First-principles data

At the RPBE level, the Σ5 (210)[001] symmetric tilt grain boundary in L12 Al3Sc (pulled along its normal at 0 K with the lateral lattice held, 56-site bicrystal 4.1 Å across at its narrowest with boundaries 13 Å apart) (remark: not checked against measurements) shows a Δσ_ideal/σ_ideal,bulk with the bulk reference loaded the same way in its primitive cell of -21.3 %.
At the GGA-PBEsol level, the (101)[010] symmetric tilt grain boundary in C11b MoSi2 (uniaxially strained along the GB normal at 0 K with no lateral relaxation, 30-site bicrystal, minimum width 3.2 Å, GB spacing 15 Å) (remark: not checked against measurements; too small to tell from the scatter between runs) shows a Δσ_ideal/σ_ideal,bulk with the bulk reference loaded the same way in its primitive cell of -8.7 %.